The (1 0 0) face of KHg₂ intermetallic (No. 74) (7.6 Å thick film) was studied in DFT (r2SCAN), where its surface energy equals 0.3 J/m2. The (101̄0) face of Ba₂TiNbS₆ (barium titanium niobium sulfide) (No. 164) (17.5 Å thick film) was studied in MACE-MPA-0 (machine-learned potential), where its surface energy equals 0.2 J/m2. Within PBE+D3(BJ), the (110) surface of zinc-blende GaN (F-43m) (4.8 Å film) (remark: doubtful: it includes the strain energy of another functional's geometry) is found to have a surface energy of 2.1 J/m2. Within MACE-MPA-0 (machine-learned potential), the (0 1 0) face of Ba₃Al₂Si₂ (barium aluminum silicide) (No. 71) (7.5 Å thick film) is found to have a surface energy of 0.7 J/m2.